Q: What does r²SCAN+SOC give for tetragonal GeIn₂S (space group I-42d)?
A: The volume is 27.8 Å³/atom.

Task: estimate the rVV10 result for trigonal Ge₂S₁₀Sn₃ (space group P-3m1) ((0001) in-plane biaxial strain of -1.6%).
Answer: volume 21.9 Å³/atom

Task: estimate the DFT (r2SCAN) result for cubic Cu₂Ti (space group Fd-3m).
Answer: volume 13.5 Å³/atom

Q: What does PET-OMat-S (machine-learned potential) give for cubic BaLu₂O₄ (space group Fd-3m)?
A: The volume is 16.9 Å³/atom.

Q: What does vdW-DF-cx give for monoclinic HgPb₂S₂Se (space group C2/c)?
A: The volume is 25.3 Å³/atom.

Q: What does SCAN+rVV10 give for triclinic LiS₈ (space group P-1) (at 6 gigapascals)?
A: The volume is 17.8 Å³/atom.

Q: What does HSE06+D3(BJ) give for orthorhombic As₃C₂Cu (space group Cmcm)?
A: The volume is 15.0 Å³/atom.

Q: What does BEEF-vdW give for monoclinic K₂Lu₄NbO₁₂Ta (space group Cm)?
A: The volume is 14.1 Å³/atom.

Q: What does hybrid DFT (HSE06) give for orthorhombic AgCuLa₄Mg₆ (space group Fmm2)?
A: The volume is 27.0 Å³/atom.

Task: estimate the DFT (r2SCAN) result for hexagonal CuGa₃Sr₂ (space group P-6m2).
Answer: volume 24.9 Å³/atom

Task: estimate the MACE-MPA-0 (machine-learned potential) result for LaCuAlSi2 (space group I-4m2).
Answer: volume 18.1 Å³/atom

Q: What does HISS give for tetragonal AlCuRh₂ (space group P4/mmm)?
A: The volume is 12.8 Å³/atom.